Calculated properties

crystal  symmetry  system  method  remark  result
amorphous indium gallium oxide with an atomic In:Ga ratio of 1:2  -  O atom (neighbours Ga at 1.86 Å (which has 4 O), Ga at 1.88 Å (3 O), Ga at 2.00 Å (5 O); 3.51 Å from the defect) at an O vacancy holding one H (charge 0; as H on metal; the missing O was bonded to 2 In and 2 Ga; nearest metals Ga at 1.8 Å, In at 2.0 Å, In at 2.3 Å, Ga at 2.5 Å and Ga at 3.7 Å)  DFT-r2SCAN  a learned potential made the glass; it may ionize in a larger cell; this form is never the stable one in HSE06  local s spin magnetization inside the PAW sphere 0.005 electrons; p-orbital spin population in the atom's PAW sphere 0.049 electrons
bare Ru(0001) substrate  -  ordered monolayer of the thiol C6H5F9S (R-SH → RS* + ½ H2, R = 1H,1H,2H,2H-perfluorohexyl), areal density 3.17 nm⁻², 2-molecule supercell  optB88-vdW on rev-vdW-DF2 geometries  not checked against measurements; noisy by about 0.05 eV  work function of the bare surface 5.32 eV
Si-site Sb at the commensurate tetragonal WSi2(110)/TiN(111) heterointerface, N-terminated on the TiN side  -  most open Si site substituted (one solute per 0.71 nm²), 4:9 commensurate cells, misorientation 0.2°, TiN strains 1.2% and 0.4%  DFT-r2SCAN  not checked against measurements; an idealized interface, with no sites tried inside the TiN  E_seg relative to a substitutional site in bulk WSi2 (negative if bound) -1.79 eV
monolayer H-terminated Si(111) (one H per top Si atom) after adsorbing 5.2 HF molecules per nm²  -  cell area 1.15 nm²  r2SCAN+rVV10  a rebuilt layer, which a real surface needn't reach; this method missed its lab check on level shifts  vacuum-referenced VBM of the slab's upper half -5.90 eV; lowest empty level of the top half of the slab, measured from vacuum -4.43 eV
cubic SrTiO3 (Pm-3m) with Nb on 3.7% of the Ti sites (6.2×10²⁰ cm⁻³)  -  periodic array of neutral dopants, at the undoped r2SCAN lattice, no spin-orbit coupling  TASK on r2SCAN geometries  the same calculation in HSE06 missed its lab check; forms that distort the whole host were lower  optical effective mass of the undoped host in the rigid-band approximation at the same electron concentration 0.748 m_0; unscreened Drude plasma frequency of the pure host with equivalent rigid-band electron doping 1.07 eV
InP  F-43m  Si_P substitutional defect at a 30° Shockley partial with In core, Burgers vector 1/6⟨112⟩, line along ⟨110⟩, glide plane (111), core structure: glide set, with its core atoms paired along the line, one defect per 16.7 Å of line  HSE06 on r2SCAN geometries  the same calculation in r2SCAN missed its lab check in Si; includes the potential of a charged line, which depends on the cell  binding energy to the dislocation, positive if they attract, Fermi level 65% of the way up the gap, charge +1 at the core and -1 in the bulk 0.55 eV; defect–dislocation binding energy for q = -1, positive for attraction 0.15 eV
a-ZrSiO4  -  one H2 molecule, at one cell's bottleneck, in a ring of 3 Zr, 3 Si and 6 O atoms, centred 1.27 Å from the nearest atom of the undisturbed glass, closest contact H to O 1.94 Å  r2SCAN on r2SCAN+rVV10 geometries  not checked against measurements; a learned potential made the glass; bonds of the glass change  permeation energy barrier ΔE_perm (top of the easiest pathway through the glass, with the free gas as zero) 1.41 eV; diffusion barrier (highest point on the lowest-barrier path through the glass, relative to the lowest-energy site) 1.36 eV
CH3OH* → CH2OH* + H* on the Sc/Si-terminated ScSi(010) surface (lattice constants c < a < b)  -  -  rev-vdW-DF2  this method missed its lab check  activation barrier relative to the adsorbed reactant 1.14 eV; apparent activation energy relative to the gas-phase reactant 0.19 eV
Cu  Fm-3m  cleavage fracture on a (100) plane decorated with Mo_Cu substitutional defects, 1 Mo per 4 primitive in-plane unit cells (planar density 3.92 × 10¹⁴ cm⁻²), electrically neutral cell, fracture plane between layers initially 1.79 Å apart  RPBE on rescaled r2SCAN geometries  the same calculation in r2SCAN missed its lab check  change in relaxed work of separation per Mo atom (bulk-to-surface segregation energy, negative if embrittling) 0.62 eV; change in relaxed work of separation ΔW_sep/W_sep,0 relative to the pure crystal 14.8 %
TaC  Fm-3m  free-standing [110] nanowire (d = 1.27 nm), modeled as a periodic Ta18C18 cell of 36 atoms  RPBE on rescaled r2SCAN geometries  not checked against measurements  excess energy with respect to bulk at 0 K 0.629 eV atom⁻¹; excess energy normalized by the nominal surface area at 0 K 2.84 J m-2
the reaction Si3H8* → SiH3SiHSiH3* + H* on Ni/Si-terminated NiSi(111) precovered with 1.7 CH2CHCH2 per nm²  -  1.16 nm² cell  harmonic transition-state theory on rev-vdW-DF2  this method missed its lab check on clean surfaces' barriers; getting through the layer probably has a higher barrier  log10(k1/s⁻¹), forward step, T = 200 °C 11.3; log10(k1/s⁻¹), forward step, T = 300 °C 11.4; log10(k1/s⁻¹), forward step, T = 400 °C 11.4; log10 of the reverse rate constant in s⁻¹ at 300 °C, per site at unit coverages 0.9; log10 of the reactive sticking coefficient at 300 °C, neglecting site blocking by the layer -0.3
GaN(0001), with three Cl for every four top Ga atoms  -  ligand transfer Cl* + H(Me2amd) → Me2amd* + HCl (Me2amd = N,N'-dimethylacetamidinate), which hands Me2amd to a top Ga atom (originally bonded to 3 N and 2 Cl), 1.05 nm² cell  RPBE//r2SCAN+rVV10  r2SCAN+rVV10 missed its lab check on barriers; a higher saddle may lie on the way; a lower path may exist; includes a rearrangement after desorption; the polar slab has an unscreened field; the saddle may be that of another motion  overall energy barrier, desorption included (largest energy rise from any state to any later state) 3.69 eV
dissociation of adsorbed SiHCl3 into adsorbed SiHCl2 and Cl on the Si-terminated C54-TiSi2(111) surface precovered with 1.7 C6H6/nm²  -  A = 1.82 nm²  RPBE//rev-vdW-DF2  not checked against measurements; an adsorbed state may be short-lived  surface reaction energy ΔE, each adsorbate in its own cell -0.30 eV
beta-Si3N4  -  oxygen–vacancy complex (ON–VN), N sites: CN = 3 to Si, d_avg = 1.73 Å, and CN = 3 to Si, d_avg = 1.74 Å, M = 0 μB (q = +2), 1 μB (q = +1), metastable at q = +2  HISS  one charge is never the lowest (negative U); the pair isn't bound at some charges; such values missed their lab check  PL band width W(0 K) for electron capture by the +2 state 0.57 eV; emission bandwidth at 0 K for hole capture by a center of charge +1 0.54 eV
thermal ALD of Rh on Rh(100) using sequential pulses of Rh(C2H4)2(acac), O3 and H2  -  doses: 10 Pa for 2 s then 100 Pa for 10 s then 100 Pa for 10 s, with 5 s purges, acac: acetylacetonate  a mean-field microkinetic model on optB88-vdW//rev-vdW-DF2 (worse than guessing on published processes)  this model missed its lab check; the model has no sink for the precursor's carbon, so any that stays limits growth; no sign that the precursor is stable; saturation is unsure, as dense layers rebuild the surface  ALD window upper limit (scan range 50–400 °C) 400 °C
ZrO2 in the tetragonal P42/nmc phase with 6.25% tin substitution on the cation sublattice  -  in-plane cell vectors of the polar phase's (111) plane scaled by 0% biaxial strain, own orientation of lowest energy, one special quasi-random Zr30Sn2O64 cell  r2SCAN+rVV10  not checked against measurements  shortest cell edge in the pseudocubic setting 5.079 Å; median of the three pseudocubic lattice parameters 5.083 Å; longest pseudocubic lattice parameter 5.228 Å
hydroxylated monoclinic HfO2(001) surface (7.6 bridging OH/nm²)  -  surface O atom (bonded to H and 2 Hf; donating an H bond to O; 0.3 Å below the adsorbate-free surface's top heavy atom) beside the adsorbed product of the step O-H* + (O)2HfCl2* → (O)3HfCl* + HCl (earlier: HfCl4 binds at O-H and loses Cl as HCl, then the grafted group loses Cl as HCl to another O-H), adsorption density 0.95 nm⁻²  r2SCAN on r2SCAN+rVV10 geometries  the product may have lower forms  atoms-in-molecules (AIM) charge on O in the ground state -1.34 e; Bader charge of O with the core hole (hole charge included) -0.82 e
a 5-atom Sn cluster on monolayer 1T-PtSe2  -  lowest form found, unreacted with the surface  r2SCAN+rVV10  this method missed its lab check; the program warned about an electronic state  energy required to detach a single atom from the cluster onto the bare surface as an isolated adatom 1.44 eV
gas-phase dissociation Ni(OH)(dmamp) → Ni(dmamp) + OH  -  dmamp: 1-dimethylamino-2-methyl-2-propoxo  ωB97M-V//ωB97X-D3(BJ)  not checked against measurements  bond dissociation energy at 0 K 4.14 eV
bare (101) surface of anatase TiO2  -  surface Ti atom (bonded to 5 O, and to F of the adsorbate; 0.8 Å below the adsorbate-free surface's top heavy atom) beside intact adsorbed BF3, adsorption density 0.86 nm⁻²  HSE06 ΔSCF on r2SCAN+rVV10 geometries  its lab check passed, but had no case like this; its calibration, in a metal, may not carry over; less sure for a transition metal in a compound  Ti 2p3/2 BE (vs. E_vac of the adsorbate-free surface, one-point calibration to experiment) 463.97 eV
SiO2 on polar-face GaN  -  Ga atom (bonded to 2 O at 1.78 to 2.04 Å and 2 N at 1.91 to 1.92 Å; 2.0 Å from the defect's centre; 0.7 Å into the GaN from the interface at the Ga face (0001) of GaN) at an N vacancy (charge 0; spin moment 1 μB; 1.3 Å into the GaN from the interface at the Ga face (0001) of GaN) in a stack  PBEsol ΔSCF on HSE06 geometries  atoms' shifts narrowly missed their lab check; one small model of the interface; atoms move off their sites  initial-state Ga 2p binding energy shift relative to the same atom in the defect-free structure 0.29 eV; core-hole screening contribution to the Ga 2p shift with respect to the same atom in the absence of the defect 0.04 eV
amorphous 1:2:1 indium-gallium-zinc oxide  -  O atom (bonded to 2 Ga and 1 Zn; to 2 Ga without the defect; 3.16 Å from the defect) at interstitial H (charge -1; as H on metal; nearest metals Ga at 1.5 Å, Zn at 2.3 Å, Ga at 3.1 Å, Ga at 3.2 Å and Ga at 3.2 Å)  HSE06 on r2SCAN geometries  such values missed their lab check; a learned potential made the glass; usually not the lowest form at this charge  ¹⁷O quadrupole coupling constant (C_Q) -5.17 MHz
additional iron atom in the amorphous Si3N4 matrix  -  charge state 0, averaged over the lowest-energy site in each cell  PBEsol on r2SCAN geometries  not checked against measurements; a learned potential made the glass; the guest binds to a flaw of the glass in some cells; charge or spin leaves the guest in some cells; this method may prefer other sites  solution energy relative to bulk Fe 1.84 eV; solution energy referenced to the isolated Fe atom -3.82 eV
MgZnO2 (Pmc2₁) with 3.12% Zr on the Mg site, 6.6×10²⁰ Zr atoms/cm³  -  chemically ordered alloy, periodic neutral impurities, r2SCAN lattice of the undoped host, spin-orbit coupling neglected  LAK on r2SCAN geometries  not checked against measurements  band velocity renormalization v/v_undoped at the Fermi surface (corrected for Brillouin-zone folding) 1; unfolded-band spectral weight at kF 96 %; Zr character of the band at the Fermi surface 1.0 %; fraction of the band on the replaced host atom prior to doping, at the Fermi surface 0.3 %